compound	space group	theory	result
NaNbRb2S4	P-1, triclinic	r2SCAN+rVV10	mean Bader basin volume (Rb) 29.3 Å³; mean Bader basin volume (Na) 9.6 Å³; mean Bader basin volume (Nb) 14.4 Å³; mean Bader basin volume (S) 38.1 Å³
CaIn2O4	Cmcm	DFT (r2SCAN)	mean Bader basin volume (Ca) 11.4 Å³; mean Bader basin volume (In) 11.7 Å³; mean Bader basin volume (O) 13.4 Å³
Bi2CdSn	I-42d, tetragonal	r2SCAN+rVV10	mean Bader basin volume (Cd) 28.9 Å³; mean Bader basin volume (Sn) 34.2 Å³; mean Bader basin volume (Bi) 43.5 Å³
EuLi2Se4Si	I-42m, tetragonal	DFT (r2SCAN)	mean Bader basin volume (Li) 4.0 Å³; mean Bader basin volume (Eu) 21.9 Å³; mean Bader basin volume (Si) 7.9 Å³; mean Bader basin volume (Se) 37.1 Å³